r²SCAN+rVV10 predicts that monoclinic TiNbS₄ (C2/m) has an atomic volume of 19.3 Å3/atom.